When CrRhSe4 in C2/m, no. 12 is calculated with r²SCAN+rVV10, the partial DOS of Cr 3d states at EF per eV and Cr atom is 0.42, the partial DOS of Rh 4d states at EF per eV and Rh atom is 0.65 and the partial DOS of Se 4p states at EF per eV and Se atom is 0.58.
When BaPd2InGe in P4/nmm, no. 129 is calculated with DFT-r2SCAN, the average Bader charge of Ba is 1.28 e, the average Bader charge of Pd is -0.72 e, the average Bader charge of In is 0.21 e and the average Bader charge of Ge is -0.04 e.
We ran r²SCAN+U shifted to the HSE06 gap on CeB4O6(OH)2Cl in Cc, no. 9 and found that its photon energy at which the direct absorption coefficient reaches 1 μm⁻¹ is 6.94 eV, its calculated blueshift of the absorption onset from the bandgap is 2.16 eV, its photon energy at which the direct absorption coefficient reaches 10 μm⁻¹ is 7.82 eV, its 589 nm absorption coefficient due to k-conserving transitions is 0.00 per μm and its ideal solar cell efficiency η (thickness L = 0.5 μm, direct absorption) is 0.0 %.
We ran r²SCAN+U+rVV10 on CdNiCl4 in C2/m, no. 12 and found that its density of states effective mass of holes is 4.7 m_e, its valence-band effective DOS at 300 K is 2.6e+20 per cm³ and its ΔE to next VB (same spin) is 0.01 eV.